formula; case; functional; remark; work function Φ [eV]
GaTlSeTe; isolated sheet, bilayer, one layer rotated by 180°, Te directly above Se; DFT-LDA; doubtful; 4.7